Computed values

formula	space group	functional	energy separation ΔE to the next valence band [eV]
Ruddlesden-Popper Al2Sm2SrO7	-	r2SCAN meta-GGA	0.00
RbLuZnS3	Cmcm	r2SCAN+rVV10	0.06
BeLuRbS3	Cmcm, no. 63	r2SCAN meta-GGA	0.00
C14H15NO5S	Cc, no. 9	r2SCAN+rVV10	0.00
CsNa2SbS4	I-42m	r2SCAN+rVV10	0.00
BiTlKCs	F-43m, no. 216	r2SCAN+rVV10	1.60
TlH2PO3Se	Cm, no. 8	r2SCAN meta-GGA	0.41
Hg5I2	C2/m, no. 12	r2SCAN+rVV10	0.31
Li3Al3SiO8	R-3m	r2SCAN meta-GGA	0.14
Zn2BiKCl8	R-3, no. 148	r2SCAN+rVV10	0.16
CdLiFrSe2	I-4m2, no. 119	r2SCAN+rVV10	0.00
Cu2HgO4	I41/a	r2SCAN meta-GGA	0.14
PaBa2Sb3	C2/m, no. 12	r2SCAN+rVV10	0.00
TlBiC2O6	C2/c, no. 15	r2SCAN meta-GGA	0.23
Li6SeBr2Cl2	C2/m, no. 12	r2SCAN meta-GGA	0.05
GaKH4	Pnma, no. 62	r2SCAN meta-GGA	0.00